First-principles data

SnPtS4 in P-3m1, trigonal, external pressure of 2 GPa | r2SCAN+D3(BJ) | lattice parameter a 3.586 angstrom | c lattice constant 10.62 angstrom | D_calc 6.207 g/cm³ | ⟨dNN⟩ 2.467 angstrom | min. Sn–1NN distance 2.544 angstrom | maximum first-shell Sn–neighbour separation r_max 2.544 angstrom
ordered TiMoSe2.5Te1.5 in P3m1, trigonal, under biaxial strain of +2% in the (0001) plane | SCAN | density of states within about 0.4 eV of the Fermi energy 0.306 states/eV per atom